AgPt4La (P-6m2)
functional: HSE
computed energy gap: 0.0 eV

Ti3MoGe2 (P-3m1)
functional: PET-OMat-S (machine-learned potential)
min. optical phonon freq. at Γ (imag. as negative): 109.5 cm⁻¹

Li4NBr (R-3m)
functional: GGA-PBEsol
min. optical phonon freq. at Γ (imag. as negative): 117.6 cm⁻¹
mean clamped-ion dielectric constant: 4.448
mean κ_lat (T = 300 K): 3.192 W/m-K
basal-plane (⊥ c) lattice thermal conductivity at T = 300 K: 3.356 W/m-K
phonon thermal conductivity along the c-axis at 300 K: 2.863 W/m-K
directionally averaged lattice thermal conductivity at 300 K without isotope scattering: 3.223 W/m-K

tetragonal YOF (P4/nmm)
functional: HSE06+BSE
binding energy of the lowest zero-momentum exciton: 1.003 eV
EX (lowest bright state): 6.123 eV
refractive index at λ = 589 nm from the Bethe–Salpeter equation: 1.894
expt.: refractive index 1.728 (tetragonal, at 589 nm, middle principal value)

Al2PtIr2FeTi2 (P-4m2)
functional: GGA-PBEsol
computed energy gap: 0.0 eV

Ga5N3As2 (R3m), -1% biaxial strain in the (10-10) plane
functional: r²SCAN
remark: without LO-TO splitting
highest phonon wavenumber at q = 0 (without LO–TO splitting): 656 cm⁻¹

Ge5SiN8 (F-43m)
functional: r²SCAN
lattice parameter a: 8.136 Å
density: 6.207 g cm⁻³
average nearest-neighbor distance: 1.880 Å
shortest N–X distance (X in the first shell): 1.812 Å
longest center-to-vertex distance in the N coordination polyhedron: 2.006 Å

ZnCdMgS3 (R3m), -2% uniaxial strain along [11-20]
functional: GGA-PBEsol
E(ε) − E(0): 1.675 meV per atom
uniaxial stress σ (positive in tension): -1.220 GPa

VP (P-6m2)
functional: OFR2
remark: doubtful: it includes the strain energy of another functional's geometry
heat of formation: -0.8 eV per atom
expt.: VP (P63/mmc): formation enthalpy -255.2 kJ/mol (298 K)

Ga2CaTe4 (P-42m)
functional: DFT-LDA
computed lowest direct band-gap energy E_dir: 0.493 eV

ZnAg2SiTe4 (I-4)
functional: HSE
V/N: 30 Å^3/atom

MgCa2TeO6 (C2/m)
functional: GGA-PBEsol
Debye temperature (elastic): 559.1 K